Simulation summary

r2SCANh run on MgAl2SnO6 in P-3m1, at 3 GPa finished: onset of strong absorption (10 per μm) = 6.320 eV, reflectance at 589 nm = 7.831 %, refractive index at 589 nm = 1.776, extinction coefficient at 589 nm = 0.044, refractive index at 193 nm = 1.960, extinction coefficient at 193 nm = 0.168